According to HISS, substitutional N on an O site with added H near the amorphous HfO2/amorphous InGaZn4O7 interface (depth in a-InGaZn4O7 = 0.5 Å, relative to interface 1) (remark: one site in one model; the passivant doesn't stay bonded at the defect; its depth differs with its charge; the same calculation in HSE06 missed its lab check) has an ε(+3/+2) − E_VBM, a-InGaZn4O7 of 2.28 eV, an ε(+3/0) − E_VBM, a-InGaZn4O7 of 2.22 eV and an ε(+2/0) − E_VBM, a-InGaZn4O7 of 2.19 eV. According to r2SCAN meta-GGA, missing O atom with N added, near the boundary of amorphous Al2O3 on amorphous InGaZn4O7 (depth in a-InGaZn4O7 = 1.0 Å, relative to interface 1) (remark: one site in one model; a metastable level in HSE06; the glass itself may hold the carrier; the same calculation in HSE06 missed its lab check) has an ε(0/-1) − E_VBM, a-InGaZn4O7 of 0.55 eV.